ωB97X-D3(BJ) gives gaseous CuCp(C2H4) (name: (cyclopentadienyl)(ethylene)copper) a shortest centre–ligand Cu–C bond distance of 2.017 angstrom, a center-to-ligand d_max(Cu–C) of 2.215 angstrom and a C2H4-Cu-Cp angle of 180 degrees.
r2SCAN with HSE06 band edges gives Cl on the N site in YAl3N4 in Cm (ordered alloy, Wyckoff position 2a, coordinated by 4 Al at an average distance of 2.02 Å) (remark: a lower state may be missing; a further charge may be stable) an upper limit of the stable charge-state range of 2 e and a lower limit of the stable charge states of 1 e.
rev-vdW-DF2 gives CH2C(CH2)CO* dissociation into CH2CCH2* and CO* on Ru(10-11) a C–C distance at the transition state (breaking bond) of 1.72 angstrom, a transition-state imaginary-mode wavenumber with immobile slab atoms, sign dropped of 292 cm⁻¹, a transition-state net Bader charge of the adsorbate of -0.72 e and a change in forward activation energy on including zero-point energy of -0.07 eV.
HISS gives interstitial O in amorphous Ga-Zn oxide (Ga:Zn = 1:2) (at a site where it rests at charge 0 as a peroxide ion, with O bonded to Zn at 1.97 Å, Zn at 2.04 Å, Zn at 2.20 Å, and O bonded to Zn at 2.01 Å, Ga at 2.20 Å, Zn at 2.50 Å) (remark: a learned potential made the glass; not checked against measurements, and a related check on crystals missed; a single hole may be bound too weakly; one site in one model) a (0/−) level's depth below the conduction band minimum of 1.04 eV and a (0/−) level relative to the valence band maximum of 2.67 eV.
HSE06 hybrid DFT gives an interstitial Mn atom in elemental silicon (charge +1, spin 2, about C3v symmetry, nucleus: Si with 4 Si at 2.35 to 2.36 Å, 4.75 Å from the atom with the most spin) (remark: the isotropic part lacks core polarization) a ²⁹Si principal hyperfine coupling constant (smallest in magnitude) of 2.31 MHz, a median-magnitude eigenvalue of A(²⁹Si) of 3.27 MHz and a ²⁹Si A-tensor eigenvalue of greatest magnitude of 3.27 MHz.
r2SCAN+rVV10//rev-vdW-DF2 gives SiFI3* on Si-terminated NbSi2(10-12) (remark: the same calculation in rev-vdW-DF2 missed its lab check) an energy of adsorption (negative = exothermic) of -0.73 eV and a formation energy relative to HF(g), SiH4(g), HI(g) and H2(g) of -4.06 eV.
HSE06 on r2SCAN geometries gives the 48 Ga atoms in non-crystalline In–Ga–Zn oxide with [In]:[Ga]:[Zn] = 1:4:1 (melt-quench model no. 1, without defects) (remark: such values missed their lab check; a learned potential made the glass) an overall mean magnitude of the ⁷¹Ga NMR quadrupolar coupling C_Q of 16.6 MHz, a mean gallium-71 quadrupolar coupling magnitude C_Q for the 30 atoms with 4 oxygen nearest neighbours of 16.2 MHz, a mean gallium-71 quadrupolar coupling magnitude C_Q for the 15 atoms with 5 oxygen nearest neighbours of 18.4 MHz and a mean gallium-71 quadrupolar coupling magnitude C_Q for the 3 atoms with 6 oxygen nearest neighbours of 11.1 MHz.
r2SCAN+rVV10 gives the reaction Si* + CF3COOH(g) → Si(CF3COO)* + H* (on O) at a top Si atom (originally bonded to 4 O) on amorphous SiO2 at a free-OH density of 1.4 nm⁻² (1.45 nm² surface cell) (remark: not checked against measurements; one patch of a glass that a learned potential made; the site is in a strained three-membered ring; the surface is metastable, as it has a lower form) a reaction energy ΔE for taking up the ligand of -1.73 eV.
HSE06 hybrid DFT predicts that a vacancy–Sn defect pair (Va_O–Sn_Hf) in m-hafnium(IV) oxide (charge -1, spin 1/2, on the O site with 3 Hf at a mean 2.08 Å, about C1 symmetry, nucleus: O with 2 Hf at 2.00 to 2.09 Å and 1 Sn at 2.12 Å, 2.12 Å from the atom with the most spin) has a ¹⁷O HFC principal value A_ii (lowest in magnitude) of -30.4 MHz, an oxygen-17 hyperfine interaction tensor eigenvalue with the middle absolute value of -31.0 MHz, a principal component of A(¹⁷O) with the largest absolute value of -46.5 MHz and a core contribution to the ¹⁷O Fermi contact term of 3.42 MHz.
r2SCAN+rVV10 predicts that the reaction O-H* + O-SiHCl2* → (O)2SiHCl* + HCl (later ligand exchange; following O-H* + SiHCl3 → O-SiHCl2* + HCl; the grafted Si is bonded to one O of the surface) on amorphous InGaZnO4 surface with an OH density of 6.9 nm⁻² (1.16 nm² surface cell) (remark: not checked against measurements; may be largely strain; one patch of a glass that a learned potential made) has a reaction energy ΔE_r to the isolated products of 0.23 eV, a reaction energy with products still adsorbed of -0.25 eV and a desorption energy of the gas-phase product of 0.48 eV.
r2SCAN-D4/SMD//B3LYP-D4 with no outer waters gives the aqueous conversion of [In(C10H8N2)(H2O)4]³⁺ (octahedral, singlet, ligand bound by 2 ring N) to [In(C10H8N2)(H2O)5]³⁺ (capped trigonal prismatic, singlet, ligand bound by 2 ring N) (balanced by liquid water; ligand, in any protonation state: 2,2′-bipyridine) (remark: not checked against measurements) a change in standard Gibbs free energy at 25 °C of 11.4 kJ/mol.
scalar-relativistic r2SCAN predicts that the isolated neutral Cl–I diatomic system (lowest state found, E_int/V_nn, with V_nn the nuclear repulsion energy) (remark: not checked against measurements) has a screening function at an interatomic distance of 2 Å of -0.000166 and a screening function at an interatomic distance of 2.2 Å of -0.000387.
r2SCAN meta-GGA predicts that an extra Cu atom in amorphous SiO2 of ordinary density, built by bond switching (charge +1, mean over cells) (remark: not checked against measurements; the glass is a bond-switching model) has a diffusion barrier for 10 Å of travel starting at the global-minimum site of 0.74 eV.
PBEsol on rescaled r2SCAN geometries (VASP) gives C substituting for Ga at the (110) antiphase boundary in gallium monoarsenide in F-43m (laterally shifted from the ideal geometry, q = +1, referenced to the corresponding bulk site) (remark: not checked against measurements; the reference site may not be converged) a relative energy of the site adjacent to 1 Ga and 3 As atoms at a distance of 0.9 Å from the middle of the fault of -0.693 eV and a site energy ΔE for 4-fold As coordination, 3.0 Å from the central plane of the planar defect of 0.088 eV.
ωB97M-V//ωB97X-D3(BJ) gives the gas-phase dissociation SiEtF2⁻ → SiEtF + F⁻ (remark: not checked against measurements) a dissociation energy at 0 K of 3.43 eV.
r2SCAN+rVV10//rev-vdW-DF2 gives the reaction MoF5(g) + 5/3 SiH3CH3(g) → Mo(s) + 5/3 SiF3CH3(g) + 5/2 H2(g) (remark: this method missed its lab check, putting depositions too far uphill) an electronic reaction energy ΔE_r of -6.44 eV, a Gibbs free energy change at 200 °C for gaseous reactants and products each at 1 bar of -6.98 eV, a Gibbs free energy change at 300 °C for gaseous reactants and products each at 1 bar of -7.09 eV and a Gibbs free energy change at 400 °C for gaseous reactants and products each at 1 bar of -7.20 eV.